According to r2SCAN ΔSCF, a pair made of substitutional Li on the Al site and a vacant N site in w-AlN (charge -1, atom: N with 3 Al at 1.82 to 1.83 Å and 1 Li at 1.97 Å, 2.0 Å from the defect) (remark: such values missed their lab check) has a N 1s XPS chemical shift relative to the defect-free host of -1.63 eV, an initial-state contribution to the N 1s core-level shift relative to the perfect crystal of -1.56 eV and a final-state relaxation contribution to the N 1s BE shift from the perfect-lattice value of -0.07 eV.

According to DD-RSH-CAM, substitutional Li on the Al site in Al₃InP₄ in P4̄3m (atomically ordered alloy) (remark: a charge may not be stable) has a maximum stable charge state of 4 e.

According to r2SCAN ΔSCF on r2SCAN+rVV10 geometries, an O atom (bonded to H and C) of intact adsorbed HCOOH on bare (110) face of InP (adsorbate coverage of 0.68 per nm²) (remark: its lab check passed, but had no case like this; less sure, as electrons probably drifted into a level that the hole pulls down) has an O 1s binding energy (referenced to the vacuum level of the adsorbate-free surface, calibrated to one measured line) of 538.84 eV.

At the level of a mean-field microkinetic model on r2SCAN+rVV10//rev-vdW-DF2 (worse than guessing on published processes), Ir growth on Ir(100) by thermal ALD with sequential exposures to Ir(hexafluoroacetylacetonate)(CO)₂ and H₂ (doses: 10 Pa for 2 s then 100 Pa for 10 s, with 5 s purges, hfac: hexafluoroacetylacetonate) (remark: this model missed its lab check; the model has no sink for the precursor's carbon, so any that stays limits growth) shows an ALD window lower temperature limit, 50–400 °C scan of 225 °C.